First-principles data

Crystal & Space group & System & Theory & Work function Φ [eV] \\
\hline
Ni2VAl & Fm-3m & (110) surface, no spin & PBEsol & 4.6 \\
Al4 Os3 Pt1(001) & P4/mmm, no. 123 & - & r2SCAN & 4.5 \\
Nb2Co3Ge & P63/mmc & (11-20) surface & r2SCAN & 4.3 \\
Ge2 Mg1 Sc2(211) & P4/mbm, no. 127 & - & r2SCAN & 3.9 \\
Cu6 Pt1(10$\bar{1}$0) & R$\bar{3}$m, no. 166 & - & r2SCAN & 4.8 \\
Al2 Co1 Fe1(111) & P4/mmm, no. 123 & - & r2SCAN & 4.7 \\
Ba1 Cu2 Pd3(30$\bar{3}$1) & P6/mmm, no. 191 & - & r2SCAN+rVV10 & 3.7 \\
Ti3Nb2C4 & C2/m & (31-2) surface & r2SCAN & 4.0 \\
HfZr2Ge2 & P4/mbm & (201) surface & r2SCAN+rVV10 & 4.2 \\
Lu3 Pt5(10$\bar{1}$0) & P$\bar{6}$2m, no. 189 & - & r2SCAN & 4.1 \\
Nb3SnC & Cmcm & (010) surface & r2SCAN & 4.3 \\
Cu13 Ge2(11$\bar{3}$) & C2/m, no. 12 & - & r2SCAN & 4.8 \\
In1 Mg5 Na2 Sn2(0001) & P6$_{3}$/mmc, no. 194 & - & r2SCAN & 2.6 \\
Au1 B1 Pd4(111) & C2/c, no. 15 & - & r2SCAN & 4.6 \\
Ag1 Al1 V1(001) & P4/nmm, no. 129 & - & r2SCAN & 4.5 \\
Fe4 Mn1(013) & Fmmm, no. 69 & - & r2SCAN & 3.8 \\
Ac1 Al1 Sr1(11$\bar{2}$3) & P6$_{3}$/mmc, no. 194 & - & r2SCAN & 2.7 \\
Ac2 Sn1 Te1(101) & I4$_{1}$/amd, no. 141 & - & r2SCAN & 3.1 \\
Ga5 Pd13(910) & C2/m, no. 12 & - & r2SCAN & 4.8 \\
SrLaPt & Pmmn & (001) surface & r2SCAN+rVV10 & 2.5 \\
In2 Ru1(311) & Fddd, no. 70 & - & r2SCAN & 4.3 \\
ErPd3Zn2 & P-3m1 & (01-12) surface & r2SCAN & 4.1 \\
B1 Si3 V5(21$\bar{3}$0) & P6$_{3}$/mcm, no. 193 & - & r2SCAN & 4.7 \\
B4 Mn2 Ta1(001) & Immm, no. 71 & - & r2SCAN & 3.4 \\